Formula & Case & Theory & Remark & Core-level Ti 2p3/2 binding-energy shift (relative to the substrate's own line) [eV] \\
\hline
clean TiN(100) slab & surface Ti atom (bonded to 5 N, and to N of the adsorbate; level with the adsorbate-free surface's top heavy atom; one of 3 alike) beside adsorbed atomic N, surface concentration Γ = 0.86 nm⁻² & RPBE ΔSCF on r2SCAN+rVV10 geometries & its lab check passed, but had no case like this; a bond of the surface opens & 0.14 \\